DFT results

Calculations on the reaction C3H9OSi* + H2O → C3H10OSi + OH* at a full inhibitor layer of (dimethylamino)trimethylsilane (bound by SiMe3(NMe2) + H* → SiC3H9* + C2H7N; 2.7 per nm²) on non-crystalline Al₂O₃ with 7.2 surface OH groups per square nanometer (1.11 nm² periodic slab model) with r2SCAN+rVV10 (remark: one patch of a glass that a learned potential made; other bonds change too; the slab has a lower form) yield an interatomic distance across the newly formed O–Al bond in the relaxed product of 1.72 angstrom.